a search for surface states (r2SCAN) predicts that Y2HfO5 (space group Cmcm) (remark: may differ on a face or cut of like energy) has a calculated reach of empty surface states into the gap of 0.07 eV, a calculated reach of filled surface states into the gap of 0.31 eV and a calculated part of the gap that surface states fill of 0.38 eV.

r²SCAN predicts that LiTi3O6 (space group Cm) (remark: the magnetic order is undecided) has a largest atomic moment of 0.29 μB, a magnetisation of 0.11 T, a size of the spin polarisation at Fermi level of 100 % and a lead of parallel spins over the best other order of 1 meV per magnetic atom.

r2SCAN+rVV10 predicts that the (010) surface of MgCd2Te2S (space group Cmc21) has a surface energy of 0.45 J/m2.

r²SCAN gives the He interstitial in MgHf3N4 (space group Pm-3m) a binding energy of one added He atom of -4.07 eV, a volume that one added He atom takes up of 5.1 Å³ and a change of the cell's net moment with one He atom added of 0.00 μB.

r²SCAN predicts that V36CrRh17C18 (space group P-6m2) (spin polarisation off) has an energy of formation of -0.53 eV/atom.

r²SCAN gives Sc8Ti9TaB36 (space group R-3m) a density of 4.57 g/cm³, an energy above competing phases of 2 meV/atom, a cohesive energy of 6.67 eV/atom and a states at Fermi level of 0.21 per eV per atom.

HSE gives sodium germanate (space group Cmc21) a calculated band gap of 4.90 eV.

r²SCAN gives chromium diboride (space group R-3m) an energy of formation of -0.34 eV/atom. Measurements on CrB2 (C32, hexagonal, P6/mmm) find a formation enthalpy of -31 kcal/mol.

r2SCANh gives Sc2(CN2)3 (space group R-3c) a volume of 13.5 Å³/atom.

r²SCAN predicts that the (0001) surface of 2H-niobium disulphide has a work function of 6.24 eV.

r2SCAN+rVV10 predicts that NiCo2S4 (space group Fd-3m) has an energy of formation of -0.56 eV/atom.

r2SCAN+rVV10 gives the (10-11) surface of PN5S3F2 (space group R3m) a surface energy of 0.16 J/m2.